First-principles data

The band of the symmetric Si-O stretch of O bonded to two Si (mixed with the motion of the slab's own bonds; rock of CH2 bonded to C and Si; one mode per cell) at the reacting site before the step O-H* + O-Si(nPr)Cl2* → (O)2Si(nPr)Cl* + HCl (earlier: Si(nPr)Cl3 binds at O-H and loses Cl as HCl) on amorphous SiO2 with 4.1 OH/nm² (slab model with a cell area of 1.5 nm²) was studied in r2SCAN+rVV10 (remark: one small patch, and a learned potential made the glass), where its avg. bond length (stretching bonds) equals 1.625 Å and its longitudinal interatomic force constant (Cartesian IFC) of the bond equals 24.9 eV/Å².